According to GGA-PBE, NbAs (I4_1md) (-2.4% biaxial strain in the (001) plane) (remark: doubtful) has a total energy per atom referenced to zero strain of 19.34 meV/atom.
According to GGA-PBEsol, GeSnSi4N8 (P1) (-2.4% uniaxial strain along [100]) has a total energy per atom referenced to zero strain of 7.619 meV/atom and a uniaxial stress σ (positive in tension) of -9.362 GPa.
At the DFT-LDA level, W2S3Se (P3m1) (+1% uniaxial strain along [11-20]) shows a total energy per atom referenced to zero strain of 1.273 meV/atom and a uniaxial stress σ (positive in tension) of 2.273 GPa.
According to PET-MAD-S 1.6 (machine-learned potential), TaNbO5 (Pm) (+2% uniaxial strain along [100], other dimensions held) has a total energy per atom referenced to zero strain of 4.341 meV/atom and a uniaxial stress σ (positive in tension) of 4.758 GPa.
At the Stillinger-Weber (force field) level, Hg5S2Se2Te (Imm2) (+3% shear strain between [010] and [100]) shows a total energy per atom referenced to zero strain of 1.145 meV/atom and a shearing stress (τ) of 0.438 GPa.
At the MACE-MPA-0 (machine-learned potential) level, a sheet of BiSb3Se3Te3 (-1.2% biaxial strain in its plane) shows a total energy per atom referenced to zero strain of 1.912 meV/atom and an average in-plane stress σ_2D (+ tensile, − compressive) of -0.830 N/m.
At the HSEsol level, Cu2ZnSnSe4 (I-42m) (+1.5% biaxial strain in the (100) plane) (remark: doubtful: it includes the strain energy of another functional's geometry) shows a total energy per atom referenced to zero strain of 8.134 meV/atom.
According to MACE-MPA-0 (machine-learned potential), CaCuO2 (P4/mmm) (+3.6% biaxial strain in the (001) plane, other dimensions held) has a total energy per atom referenced to zero strain of 37.55 meV/atom and a mean in-plane normal stress in the tension-positive convention of 12.78 GPa.
According to MACE-MPA-0 (machine-learned potential), IrWO5 (Amm2) (+1.6% biaxial strain in the (001) plane, other dimensions held) has a total energy per atom referenced to zero strain of 9.953 meV/atom and a mean in-plane normal stress in the tension-positive convention of 6.933 GPa.
According to SevenNet-0 (machine-learned potential), PrRu3B2 (P6/mmm) (-1% biaxial strain in the (0001) plane) has a total energy per atom referenced to zero strain of 2.816 meV/atom and a mean in-plane normal stress in the tension-positive convention of -3.313 GPa.
At the MACE-MPA-0+D3(BJ) (machine-learned potential) level, Co4GeSi3 (R3) (-1% uniaxial strain along [11-20]) shows a total energy per atom referenced to zero strain of 1.195 meV/atom and a uniaxial stress σ (positive in tension) of -3.567 GPa.
At the GGA-PBEsol level, ScInAl2N4 (I-4) (+2.4% uniaxial strain along [001]) shows a total energy per atom referenced to zero strain of 2.188 meV/atom and a uniaxial stress σ (positive in tension) of 2.473 GPa.
According to PET-MAD-S 1.6 (machine-learned potential), CdZn4S5 (R3m) (+2.25% uniaxial strain along [0001], other dimensions held) has a total energy per atom referenced to zero strain of 4.417 meV/atom and a uniaxial stress σ (positive in tension) of 2.982 GPa.
According to PET-OMat-S (machine-learned potential), Al3SbAs2 (P3m1) (+6.75% shear strain between [11-20] and [1-100]) has a total energy per atom referenced to zero strain of 13.61 meV/atom and a shearing stress (τ) of 2.484 GPa.
According to GGA-PBEsol, Sn3GeSi8 (Cm) (-1% uniaxial strain along [010]) has a total energy per atom referenced to zero strain of 0.845 meV/atom and a uniaxial stress σ (positive in tension) of -1.199 GPa.
According to Stillinger-Weber (force field), Cd5HgS6 (Cm) (+1.5% biaxial strain in the (001) plane, other dimensions held) has a total energy per atom referenced to zero strain of 5.201 meV/atom and a mean in-plane normal stress in the tension-positive convention of 2.179 GPa.
At the PET-MAD-S 1.6 (machine-learned potential) level, Au3CuSn4 (P-3m1) (+0.8% uniaxial strain along [1-100]) shows a total energy per atom referenced to zero strain of 0.216 meV/atom and a uniaxial stress σ (positive in tension) of 0.388 GPa.
According to r²SCAN, RuCo2Si6 (P-3m1) (-1% biaxial strain in the (11-20) plane) (remark: doubtful) has a total energy per atom referenced to zero strain of 2.293 meV/atom.
According to rigid-ion Morse (force field), CaZrO3 (Cm) (-2.4% biaxial strain in the (010) plane) (remark: doubtful: it relaxed to a cell whose proportions differ from the given one's by over 8%) has a total energy per atom referenced to zero strain of 10.56 meV/atom and a mean in-plane normal stress in the tension-positive convention of -5.242 GPa.
At the EAM (force field) level, W6Mo (Fmmm) (+2% biaxial strain in the (010) plane) shows a total energy per atom referenced to zero strain of 20.40 meV/atom and a mean in-plane normal stress in the tension-positive convention of 9.902 GPa.
According to r2SCAN+D3(BJ), 1T-SnS2 (-1.6% biaxial strain in the (0001) plane) has a total energy per atom referenced to zero strain of 6.244 meV/atom and a mean in-plane normal stress in the tension-positive convention of -2.789 GPa.
According to MACE-MPA-0 (machine-learned potential), Cd6TeS3Se2 (Cm) (-0.5% biaxial strain in the (001) plane) has a total energy per atom referenced to zero strain of 0.252 meV/atom and a mean in-plane normal stress in the tension-positive convention of -0.277 GPa.
At the GGA-PBE level, Sr2TiHfO6 (Amm2) (-1% biaxial strain in the (001) plane) shows a total energy per atom referenced to zero strain of 2.791 meV/atom and a mean in-plane normal stress in the tension-positive convention of -3.161 GPa.
At the PET-OMat-S (machine-learned potential) level, Sc4InN5 (Immm) (+1.6% biaxial strain in the (010) plane) shows a total energy per atom referenced to zero strain of 6.561 meV/atom and a mean in-plane normal stress in the tension-positive convention of 5.347 GPa.